Computed values

Formula & Symmetry & Case & Theory & Remark & Theoretical band gap [eV] \\
\hline
H3B7O9 & R3 & no spin & DFT (PBE) & - & 5.75 \\
hexagonal lithium potassium sulfate & - & - & DD-r2SCANH & - & 10.20 \\
U₂GeAsTe₂ & No. 131 & - & DFT (r2SCAN) & - & 0.00 \\
Ho₄MnS₇ & No. 8 & - & DFT (r2SCAN) & 4f levels left out & 1.13 \\
InIrS & No. 31 & - & hybrid DFT (HSE06) & - & 1.05 \\
FePO₄ (iron phosphate) & No. 5 & - & hybrid DFT (HSE06) & - & 4.33 \\
Mg₂ZnN₂ & No. 15 & - & hybrid DFT (HSE06) & - & 2.14 \\
Na₂HgS₂ & No. 12 & - & r2SCAN+rVV10 & - & 2.69 \\
KB₂H₇ & No. 61 & - & DD-r2SCANH & - & 10.29 \\
Tb₃BiO₆ & No. 146 & - & hybrid DFT (HSE06) & 4f levels left out & 4.39 \\
Cr₅Ga & No. 12 & - & HSE06+D3 & - & 0.30 \\
YMnFeO₄ & No. 11 & - & DFT (r2SCAN) & - & 0.45 \\